DFT results

With DFT-r2SCAN, we obtain for Ag1 C2 Ga1 Ti4 (space group P63/mmc) an Im ε_inter at ħω = 3 eV of 11 and an Im ε_inter at ħω = 5 eV of 11.
With DFT-r2SCAN, we obtain for Rh3 Ru3 Ta2 (space group Pmmm) a (ρλ)_max (worst transport axis) of 10.2 ×10⁻¹⁶ Ω m² and a spin polarization of the current of -2 %.
With r2SCAN+U+rVV10, we obtain for Cs6 Fe1 O5 Zn1 (space group Cm) a principal component of the electric field gradient at the zinc site of 20.1 ×10²¹ V/m², an asymmetry parameter of the electric field gradient at Zn of 0.19, an absolute value of the nuclear quadrupole coupling constant of zinc of 59.4 MHz, a highest pure quadrupole resonance frequency of zinc of 17.7 MHz, a principal component of the electric field gradient at the iron site of 6.72 ×10²¹ V/m² and an asymmetry parameter of the electric field gradient at Fe of 0.43.
Calculations on Ag10 Ca1 Ga2 (space group Fmmm) with DFT-r2SCAN yield an average partial charge on calcium by Bader partitioning of 1.46 e, an average partial charge on silver by Bader partitioning of -0.17 e and an average partial charge on gallium by Bader partitioning of 0.13 e.
With r2SCAN+rVV10 shifted to the HSE06 gap, we obtain for C9H9Cl2N3O3S (space group P-1) a refractive index at 589 nm at 25° to the c axis of 1.55, a 589 nm refractive index along an indicatrix axis inclined at 43° to a of 1.84 and a refractive index at 589 nm for light polarized at 33° to b of 1.92.
Calculations on Cl6 Cr1 Li1 Na1 (space group P312) with r2SCAN+U yield a (ρλ)_max (worst transport axis) of 101 ×10⁻¹⁶ Ω m² and a spin polarization of the current of 100 %.
Calculations on Ga1 Rh1 Zn3 (space group P213) with DFT-r2SCAN yield a Rh-4d N(E_F) per eV per Rh atom of 0.28, a Zn-3d N(E_F) per eV per Zn atom of 0.006, a Ga-4s N(E_F) per eV per Ga atom of 0.059 and a Ga-4p N(E_F) per eV per Ga atom of 0.19.
With r2SCAN+rVV10, we obtain for Rb2BaSnSe4 (space group I-42m) an average partial charge on rubidium by Bader partitioning of 0.78 e, an average partial charge on barium by Bader partitioning of 1.46 e, an average partial charge on tin by Bader partitioning of 1.22 e and an average partial charge on selenium by Bader partitioning of -1.06 e.
Calculations on Ca1 Mn1 O1 Se1 (space group Pnma) with DFT-r2SCAN yield a net magnetic moment μ of 0.00 μB/atom.
Calculations on Ag1 Cu3 (space group C2/m) with DFT-r2SCAN yield an atomic volume of 13.0 Å3/atom.
With DFT-r2SCAN, we obtain for Ca3RhAg2 (space group Cmmm) an Im ε_inter at ħω = 0.5 eV of 68, an Im ε_inter at ħω = 0.75 eV of 61, an Im ε_inter at ħω = 1 eV of 39, an Im ε_inter at ħω = 1.25 eV of 22, an Im ε_inter at ħω = 1.5 eV of 14 and an Im ε_inter at ħω = 2 eV of 8.7.
With r2SCAN+rVV10, we obtain for I1 Te1 U1 (space group Pmmn) an average Bader volume per U atom of 24.4 Å^3, an average Bader volume per Te atom of 46.6 Å^3 and an average Bader volume per I atom of 51.4 Å^3.
Calculations on Ag5 Bi2 F12 (space group C2/m) with DFT-r2SCAN yield a F 2p orbital occupancy per atom of 5.6 and a DOS-weighted average of E − E_VBM over occupied F 2p states of -3.32 eV.
With DFT-r2SCAN, we obtain for PrRu4As12 (space group Im-3) a compression modulus of 137 GPa.
With DFT-r2SCAN, we obtain for B19 ZrPd a Zr 4d orbital occupancy per atom of 3.0, an occupied Zr 4d band center relative to the Fermi level of -2.18 eV, a Pd 4d orbital occupancy per atom of 9.2 and an occupied Pd 4d band center relative to the Fermi level of -3.76 eV.
With r2SCAN+rVV10 shifted to the HSE06 gap, we obtain for AgCuCl6 (space group P-1) a refractive index along the b axis at 589 nm of 0.29, a 589 nm refractive index along an indicatrix axis inclined at 55° to a of 1.73 and a refractive index at 589 nm at 31° to the c axis of 2.20.
Calculations on SrAgGa2Ge (space group Imm2) with DFT-r2SCAN yield a L* (CIELAB colour) of 80, an a* of -5, a color parameter b* of -1 and a C* of 5.
With r2SCAN+rVV10, we obtain for Bi1 F1 Se2 Sr1 (space group P4/nmm) an average partial charge on strontium by Bader partitioning of 1.63 e, an average partial charge on bismuth by Bader partitioning of 1.13 e, an average partial charge on selenium by Bader partitioning of -0.95 e and an average partial charge on fluorine by Bader partitioning of -0.86 e.
With DFT-r2SCAN, we obtain for Au1 Cu6 Pd5 (space group Immm) an abs. cross section per particle volume (small sphere in water, 400–700 nm) of 20 μm²/μm³ and an abs. cross section per particle volume (small sphere in water, 700–1350 nm) of 4.6 μm²/μm³.
With DFT-r2SCAN, we obtain for La1 Pd4 Sn3 Sr2 (space group P-4m2) a ρ of 7.31 g/cm3.
With DFT-r2SCAN, we obtain for Ca2 O20 Po1 Si8 (space group I422) a formation energy per atom of -2.90 eV per atom.
Calculations on As1 Br1 F6 Rb2 (space group C2/m) with DFT-r2SCAN yield an atomic volume of 20.8 Å3/atom.
Calculations on La1 Pt2 Sc1 Sn2 (space group P-3m1) with DFT-r2SCAN yield an absolute value of the nuclear quadrupole coupling constant of scandium of 11.4 MHz, a highest pure quadrupole resonance frequency of scandium of 2.45 MHz, a principal component of the electric field gradient at the tin site of 14.4 ×10²¹ V/m² and an asymmetry parameter of the electric field gradient at Sn of 0.00.
With DFT-r2SCAN, we obtain for Ir1 La1 Pd1 (space group Imma) an atomic volume of 19.3 Å3/atom.